DFT results

crystal	space group	case	theory	remark	mean defect scattering rate of 2 THz phonons [ns⁻¹]	mean defect scattering rate of 3 THz phonons [ns⁻¹]	mean defect scattering rate of 4 THz phonons [ns⁻¹]	mean defect scattering rate of 6 THz phonons [ns⁻¹]	mean defect scattering rate of 8 THz phonons [ns⁻¹]	mean defect scattering rate of 12 THz phonons [ns⁻¹]
4H-SiC	P63mc	interstitial O, 4H polytype, charge -2, no free-carrier scattering, 1e20 defects/cm³	HSE06 (partly with r2SCAN force constants) + T-matrix and Boltzmann transport	the same calculation in r2SCAN missed its lab check on dopants that give free carriers; the defect's scattering is probably a little low	0.21	1.0	3.3	18	78	68